First-principles data

Within r2SCAN meta-GGA, AgCuZnSnTe4 (I-4) is found to have a free path beyond which half of the heat is carried at 300 K by the Boltzmann equation in r2SCAN of 118.8 nm and a share of the heat-carrying phonons' scattering that is by four-phonon collisions at 300 K by the Boltzmann equation in r2SCAN of 19.0 %.